Simulation summary

Task: estimate the HISS result for a niobium-on-titanium substitution (Nb$_{\mathrm{Ti}}$) (site 3 of 4) in Ti$_{4}$ZnGa$_{11}$ (space group P4mm) (x_Nb = 25%).
Answer: average DOS within approximately ±0.4 eV of the Fermi level 0.207 states/eV per atom

Q: What does r²SCAN give for the (110) surface plane of NbRhCoGa (space group F-43m) (10.7 Å thick film) (remark: doubtful: it includes the strain energy of another functional's geometry)?
A: The E$_{surf}$ is 2.19 J/m².

Q: What does optPBE-vdW give for the (010) surface of CaMg5Sn6 (space group C2/m) (21.5 Å film)?
A: The average DOS within approximately ±0.2 eV of the Fermi level is 0.463 states/eV per atom.

Task: estimate the DFT-LDA result for Mg3AlSc2Cd2 (space group Immm) (remark: doubtful: it includes the strain energy of another functional's geometry).
Answer: mixing enthalpy with respect to I4/mmm Mg$_{2}$ScCd and I4/mmm Al$_{2}$ScCd -30.91 meV per atom

Task: estimate the GGA-PBEsol result for a two-dimensional structure of Hf$_{3}$S$_{4}$Se$_{2}$.
Answer: CBM depth below vacuum 5.10 eV

Task: estimate the r2SCAN+D3(BJ)-ATM result for a ruthenium-on-gallium substitution (Ru$_{\mathrm{Ga}}$) in chalcopyrite silver selenogallate (1/10 substitution).
Answer: substitution energy 2.81 eV

Task: estimate the GGA-PBEsol result for a sulfur-on-chlorine substitution (S$_{\mathrm{Cl}}$) (site 2 of 2) in RbYIn$_{2}$Cl$_{6}$ (space group R3) (1/24 substitution).
Answer: cell spin magnetic moment 1 μ_B and maximum local spin moment 0.247 μ_B

Task: estimate the SevenNet-0 (machine-learned potential) result for a titanium-on-niobium substitution (Ti$_{\mathrm{Nb}}$) (next to 8 Nb) in Nb$_{3}$Rh (space group P4/mmm) (1/24 substitution).
Answer: substitution energy -0.16 eV

Task: estimate the r2SCAN+SOC result for a neutral missing titanium atom (V$_{\mathrm{Ti}}$) in TiNb$_{2}$Sn (space group P4$_{2}$/mmc) (periodic cell with 32 atoms) (remark: doubtful: the average over energy may be far from the value at the Fermi level itself, and can even change the other way).
Answer: average DOS within approximately ±0.4 eV of the Fermi level 1.095 states/eV per atom

Q: What does GGA-PBEsol give for CsLiTeBr$_{5}$Cl (space group P1)?
A: The Voigt–Reuss–Hill shear modulus is 4.47 GPa, the isotropic Young's modulus in the Voigt–Reuss–Hill (VRH) scheme is 11.88 GPa, the highest Γ-point phonon frequency of the simulation cell is 280.6 1/cm, the mixing enthalpy with respect to P312 CsLiTeCl$_{6}$ and P312 CsLiTeBr$_{6}$ is -0.468 meV per atom, the VRH Poisson's ratio is 0.328 and the longitudinal wave velocity of the polycrystalline aggregate is 2.228 km/s.

Q: What does GGA-PBEsol give for an aluminum-on-gallium substitution (Al$_{\mathrm{Ga}}$) in SrMnGa$_{2}$Ge (space group P2/m) (1/12 substitution)?
A: The average DOS within approximately ±0.4 eV of the Fermi level is 0.490 states/eV per atom, the cell spin magnetic moment is 0.001 μ_B and the maximum local spin moment is 0.000 μ_B.

Task: estimate the HSE12 result for the (010) surface plane of SrPS$_{4}$ (space group P-1) (12.7 Å thick film) (remark: doubtful: it includes the strain energy of another functional's geometry).
Answer: E$_{surf}$ 0.16 J/m²

Task: estimate the GGA-PBEsol result for Y$_{2}$ZnAl (space group P4/mmm).
Answer: Θ$_{D}$ (elastic) 335.7 K

Task: estimate the EAM (force field) result for Au9CuAg2 (space group Cmmm).
Answer: Voigt–Reuss–Hill shear modulus 32.28 GPa, isotropic Young's modulus in the Voigt–Reuss–Hill (VRH) scheme 90.57 GPa, highest Γ-point phonon frequency of the simulation cell 152.3 1/cm, mixing enthalpy with respect to P4/mmm Au$_{3}$Cu and P4/mmm Au$_{3}$Ag 7.090 meV per atom, VRH Poisson's ratio 0.403 and longitudinal wave velocity of the polycrystalline aggregate 3.397 km/s

Task: estimate the GGA-PBEsol result for the (110) surface plane of MgAg$_{8}$Sn$_{2}$ (space group C2/m) (11.8 Å thick film).
Answer: vacuum work function 4.29 eV

Q: What does DFT-LDA give for a neutral fluorine self-interstitial (F$_{\mathrm{i}}$) in AgTeF$_{6}$ (space group Fm-3m) (32-atom cell, chemical potentials of the pure elements) (remark: doubtful: it includes the strain energy of another functional's geometry)?
A: The E$_{form}$ is 0.64 eV.

Task: estimate the r2SCAN+rVV10 result for a ruthenium-on-copper substitution (Ru$_{\mathrm{Cu}}$) in wurtzite-stannite Cu$_{2}$HgSiS$_{4}$ (1/8 substitution).
Answer: computed largest gap near E$_{F}$ 0.378 eV and computed HOMO-LUMO gap 0.378 eV

Q: What does GGA-PBEsol give for a selenium-on-arsenic substitution (Se$_{\mathrm{As}}$) in Cs$_{2}$GeAs$_{2}$ (space group Ibam) (1/12 substitution)?
A: The substitution energy is -0.47 eV.

Task: estimate the r²SCAN result for a (100)-oriented slab of Mo$_{2}$RuNi (~8 Å slab cut parallel to the {110} planes of the tetragonal parent structure).
Answer: average DOS within approximately ±0.2 eV of the Fermi level 0.839 states/eV per atom

Task: estimate the SevenNet-0 (machine-learned potential) result for Co$_{4}$NiAl$_{3}$ (space group Cmmm).
Answer: enthalpy of formation -0.43 eV per atom

Q: What does r²SCAN give for a gallium-on-molybdenum substitution (Ga$_{\mathrm{Mo}}$) in MoVSe$_{2}$Te$_{2}$ (space group P3m1) (1/4 substitution) (remark: doubtful: it includes the strain energy of another functional's geometry)?
A: The substitution energy is 2.47 eV.

Task: estimate the r²SCAN result for the (100) surface of FeCo3 (space group I4/mmm) (8.7 Å film).
Answer: average DOS within approximately ±0.2 eV of the Fermi level 0.711 states/eV per atom, spin polarisation in the vicinity of the Fermi level -54.00 % and maximum local spin moment 3.164 μ_B

Q: What does r²SCAN give for the (11-20) surface of CoPtNiSi3 (space group R3m) (5.6 Å film) (remark: doubtful: the cells may differ in a second way, such as a distortion that only some of them made, so their differences needn't come from the stated change)?
A: The average DOS within approximately ±0.2 eV of the Fermi level is 0.589 states/eV per atom.

Task: estimate the HSE result for a rhenium-on-niobium substitution (Re$_{\mathrm{Nb}}$) (6-fold site) in Ba$_{5}$Nb$_{4}$O$_{15}$ (space group P-3m1) (1/4 substitution) (remark: doubtful: it includes the strain energy of another functional's geometry).
Answer: substitution energy 5.84 eV

Task: estimate the SCAN result for the (010) surface plane of Ca$_{2}$MgWN$_{4}$ (space group Pmn2$_{1}$) (12.8 Å thick film).
Answer: valence band maximum below the vacuum level 3.16 eV

Q: What does HSE06+D3(BJ) give for CaC$_{12}$ (space group P6/mmm)?
A: The computed bandgap energy is 0.00 eV.
When CaC12 (simple cubic) is measured, the band gap is 0 eV (a metal, no gap).

Q: What does r²SCAN give for a neutral F interstitial in PdZnF4 (space group I-4) (24-atom cell, from the pure elements) (remark: doubtful: it includes the strain energy of another functional's geometry)?
A: The E$_{form}$ is -1.41 eV.

Q: What does HSE give for a copper-on-palladium substitution (Cu$_{\mathrm{Pd}}$) in Pd$_{2}$B (space group Pnnm) (1/16 substitution) (remark: doubtful: it includes the strain energy of another functional's geometry)?
A: The substitution energy is 1.25 eV.

Task: estimate the PET-OMat-S (machine-learned potential) result for Ta$_{10}$CuPd (space group P-1).
Answer: Voigt–Reuss–Hill shear modulus 58.58 GPa, isotropic Young's modulus in the Voigt–Reuss–Hill (VRH) scheme 159.4 GPa, highest Γ-point phonon frequency of the simulation cell 176.6 1/cm, mixing enthalpy with respect to C2/m Ta$_{5}$Cu and C2/m Ta$_{5}$Pd 1.871 meV per atom, VRH Poisson's ratio 0.361 and longitudinal wave velocity of the polycrystalline aggregate 4.158 km/s

Q: What does r²SCAN give for a neutral cobalt-on-silicon antisite defect (Co$_{\mathrm{Si}}$) in Co$_{6}$BSi$_{2}$ (space group P-62m) (27-atom cell, chemical potentials of the pure elements)?
A: The E$_{form}$ is 1.14 eV.

Task: estimate the HSE12s result for CdCo2F6 (space group P-31m).
Answer: computed largest gap near E$_{F}$ 4.822 eV, computed HOMO-LUMO gap 4.822 eV and maximum local spin moment 2.809 μ_B

Task: estimate the HSEsol+SOC result for the (11-20) surface plane of LaYPS (space group R3m) (6.1 Å thick film).
Answer: computed bandgap energy 0.00 eV